ordered MgSe0.2S0.8 (I4/mmm), (110)-oriented surface
functional: DFT (r2SCAN)
γ_surf: 0.44 J m-2

BLiSi (P63mc), (10-13)-oriented surface
functional: r2SCAN+rVV10
remark: may be polar
γ_surf: 1.72 J m-2

AgSn4 (Ccce), (010)-oriented surface, alternative termination
functional: DFT (r2SCAN)
γ_surf: 0.45 J m-2

Cd2Nb2O7 (Fd-3m), (210) surface
functional: DFT (r2SCAN)
remark: perhaps lowered by a distortion
γ_surf: 1.34 J m-2

ReSi (P213), (211) surface
functional: DFT (r2SCAN)
γ_surf: 2.66 J m-2

RuSn (P213), (210)-oriented surface
functional: DFT (r2SCAN)
γ_surf: 1.44 J m-2

Hf2Zr2O (P4/mmm), (001) surface
functional: DFT (r2SCAN)
γ_surf: 1.71 J m-2

cubic double perovskite CrO6Sr2Ta, (110)-oriented surface
functional: r2SCAN+U
γ_surf: 1.64 J m-2

Ag2GeSeTe2 (Cmc21), (010)-oriented surface
functional: r2SCAN+rVV10
remark: perhaps lowered by a distortion
γ_surf: 0.29 J m-2

P6Rh7Sr2 (P-421m), (001)-oriented surface
functional: DFT (r2SCAN)
γ_surf: 1.17 J m-2

TiMoN2 (P63/mmc), (10-13) surface
functional: DFT (r2SCAN)
γ_surf: 1.14 J m-2

InSb2Ti5 (I4/mcm), (001)-oriented surface
functional: DFT (r2SCAN)
γ_surf: 1.48 J m-2

YMoB4 (Pbam), (041) surface
functional: DFT (r2SCAN)
γ_surf: 2.48 J m-2

Hg8Pr3 (R-3m), (11-20)-oriented surface
functional: DFT (r2SCAN)
remark: perhaps lowered by a distortion
γ_surf: 0.80 J m-2

In4SnTe7 (Pmn21), (010)-oriented surface
functional: r2SCAN+rVV10
γ_surf: 0.34 J m-2

BaTi2O5 (Cmcm), (010) surface
functional: DFT (r2SCAN)
γ_surf: 0.43 J m-2

Zr4MoN4 (I4/m), (001) surface
functional: DFT (r2SCAN)
γ_surf: 1.74 J m-2

ClI3Nb (C2/m), (023)-oriented surface
functional: r2SCAN+rVV10
remark: perhaps lowered by a distortion
γ_surf: 0.17 J m-2

BaMg5Sb4 (P-3m1), (0001)-oriented surface
functional: r2SCAN+rVV10
γ_surf: 0.46 J m-2

GeTe4Ti (Cmc21), (010)-oriented surface
functional: r2SCAN+rVV10
γ_surf: 0.19 J m-2

AlMgO4Sc (R3m), (11-23)-oriented surface
functional: r2SCAN+rVV10
γ_surf: 1.87 J m-2

ScB3O6 (Ibam), (011) surface
functional: DFT (r2SCAN)
γ_surf: 0.69 J m-2

Lu2ZrO5 (Cmcm), (023) surface
functional: DFT (r2SCAN)
γ_surf: 1.19 J m-2

alpha-bismuth orthoniobate, (121)-oriented surface
functional: DFT (r2SCAN)
γ_surf: 0.72 J m-2

CZn3Zr3 (Fd-3m), (211)-oriented surface
functional: DFT (r2SCAN)
γ_surf: 1.90 J m-2

Fe4Ni5 (I4/mmm), (100) surface
functional: DFT (r2SCAN)
γ_surf: 2.47 J m-2

In2Te2S (Imm2), (130) surface
functional: DFT (r2SCAN)
γ_surf: 0.30 J m-2

Cu2NiZn (P4/mmm), (221)-oriented surface, without spin polarization
functional: DFT (r2SCAN)
γ_surf: 1.85 J m-2

Fe9Ge2Zn (I4/mmm), (116)-oriented surface
functional: DFT (r2SCAN)
γ_surf: 1.79 J m-2

Ag2GeHgS3Te (P1), (001)-oriented surface
functional: r2SCAN+rVV10
remark: may be polar
γ_surf: 0.45 J m-2

Hf3ScZr2 (P-62m), (21-30)-oriented surface
functional: DFT (r2SCAN)
γ_surf: 1.88 J m-2

In2SeSn (I-42d), (100)-oriented surface
functional: r2SCAN+rVV10
γ_surf: 0.58 J m-2